DFT results

Within r²SCAN+rVV10, AgTeS2 (Pmn2_1) is found to have a shortest Te–S bond length of 2.32 Å and a shortest Ag–S bond length of 2.46 Å.

CdPaPuO6 (P42nm) was studied in r²SCAN+U, where its abs(m_spin) on Pu (SOC) equals 2.60 Bohr magnetons and its net spin moment with SOC equals 2.85 μB per formula unit.